DFT results

BST50 (BaSrTi₂O₆) (P4mm, No. 99), biaxially strained by +0.8% in the (001) plane / PBE / ε⊥ (normal to the (001) plane): -1.069 %
Ag1 Cd1 Hf2 (P4mm, No. 99), biaxially strained by +3% in the (001) plane / PBE / ε⊥ (normal to the (001) plane): -4.069 %